- non-crystalline InGaZnO₄, O atom (neighbours Zn at 1.97 Å (which has 3 O), Ga at 1.98 Å (5 O), Ga at 2.02 Å (5 O), In at 2.07 Å (5 O); 2.6 Å from the defect) at an O vacancy (charge +1; the missing O was bonded to 3 In and 1 Zn; nearest metals Zn at 1.8 Å, In at 2.2 Å, In at 2.4 Å, In at 2.5 Å and Zn at 3.0 Å): HSE06 on r²SCAN geometries (remark: not checked against measurements; a learned potential made the glass; this form is never the stable one in HSE06) isotropic hyperfine interaction constant of the ¹⁷O nucleus -49.9 MHz, ¹⁷O HFC tensor principal value of least magnitude -42.2 MHz, ¹⁷O hyperfine principal value (intermediate in magnitude) -42.3 MHz, principal ¹⁷O HFCC (largest in magnitude) -65.2 MHz
- low quartz (SiO₂), P_Si, μ_tot(q = 0) = 1 μB, μ_tot(q = -1) = 0 μB, q = -1 in a metastable atomic configuration: HSE (remark: one charge is never the lowest (negative U); such energies were too low in their lab check) vertical emission energy for radiative capture of an electron by the defect in charge state 0 0.08 eV, vertical excitation energy from the defect level to the CBM, initial charge state -1 4.15 eV, vertical transition energy for radiative hole capture, initial charge state -1 3.67 eV, vertical optical ionization energy, hole to the valence band, initial charge state 0 7.74 eV